{"formula": "hydroxylated (101) face of α-cristobalite SiO2 with 4.9 OH nm⁻² present as single silanols", "case": "band of the O-H stretch of OH bonded to Hf (one mode per cell) at the reacting site after the step Hf-O-H* + HfCl4 → Hf-O-HfCl3* + HCl (earlier: HfCl4 binds at O-H and loses Cl as HCl, then H2O replaces the grafted group's Cl with OH, releasing HCl (three times)), 1.6 nm² cell", "xc": "rev-vdW-DF2", "remark": "not checked against measurements; the product may have lower forms", "infrared intensity per cell for polarization perpendicular to the surface [km/mol]": 31}
{"formula": "otherwise hydrogen-terminated Si(110) surface", "case": "band of the bend of SiH bonded to three Si (the lower in wavenumber of 2 such; one mode per cell) at the reacting site after the step Si2H5* → SiH* + SiH4(g) (at two bonded surface atoms (Si-Si2H5 and Si-H)), 1.3 nm² cell", "xc": "DFT-PBEsol", "remark": "not checked against measurements; the product may have lower forms; rough, from few k-points", "in-plane infrared intensity Ix + Iy per cell [km/mol]": 140}